DFT results

When tetragonal ZnHf₃ in #123 is calculated with optPBE-vdW, the D(E) averaged from about 0.2 eV below to about 0.2 eV above E_F is 1.030 states/eV per atom and the Fermi velocity averaged over the Fermi surface is 2.963 10⁵ m/s.